First-principles data

Within r2SCAN, the recoil ejection of GeBr from the surface of p(2×2)-reconstructed Ge(100) slab (initially adsorbate-free, tilted dimers) with Br added at a surface density of 6.3 nm⁻² (T = 0 K, supercell area 1.28 nm², outward normal recoil of the whole GeBr species, with its Ge atom 2.18 Å deeper than the topmost atom and 3 Ge–Ge bonds to the surface) is found to have a mean length of its Ge-Ge bonds to the surface (before the kick) of 2.47 Å, a Ge-Br bond length within the group (before the kick) of 2.31 Å and a total Bader charge of the group (before the kick) of -0.01 e.